DFT results

2H-niobium disulfide, substitutional C impurity at the S site (C_S), sublattice concentration 1/16
functional: rev-vdW-DF2
remark: doubtful: it includes the strain energy of another functional's geometry
substitutional energy: 3.18 eV

Co5B2P (space group Fmmm), Pd substituting for Co (4-fold site), 1 in 20
functional: HSE
remark: doubtful: it includes the strain energy of another functional's geometry
substitutional energy: 0.34 eV

MgMnC2O6 (space group R-3), Cu substituting for Mn, 1 in 4
functional: r²SCAN
remark: doubtful: the run may have ended in a false, metastable or unconverged electronic or spin state
substitutional energy: 3.42 eV

gamma-TeO2 (space group P212121), Y substituting for Te, 1 in 8
functional: GGA-PBEsol
substitutional energy: -5.67 eV